- hexagonal GaN, Be_Ga-S_N complex: HSE06 total magnetization for charge state q = 0 0 μB
- β-Si3N4, C_Si-O_i complex: HSE06 (remark: C_Si–O_i(0) can rearrange into a lower defect; C_Si–O_i can rearrange into a lower defect) total magnetization for charge state q = 0 0 μB
- monoclinic HfO2, Lu_Hf-Sr_Hf complex: HSE06 (remark: the host may rearrange around Lu_Hf–Sr_Hf(0)) total magnetization for charge state q = 0 1 μB
- HfZrO4 [Pc], Ta_Hf, alloy with ordered site occupancy: HSE06 (remark: some electrons of Ta_Hf(-4) may be the host's own) total magnetization for charge state q = -4 1 μB
- c-Si, Zn_Si-Cu_i complex: HSE06 total magnetization for charge state q = 0 1 μB, total magnetization for charge state q = -1 0 μB
- alpha-quartz SiO2, Mg_Si-Li_i complex: HSE06 (remark: the host may rearrange around Mg_Si–Li_i(+2)) total magnetization for charge state q = +2 1 μB
- diamond-cubic Ge, C_Ge: HSE06 total magnetization for charge state q = 0 0 μB
- cubic In2O3, F_O-Zn_In complex: HSE06 total magnetization for charge state q = +1 1 μB, total magnetization for charge state q = 0 0 μB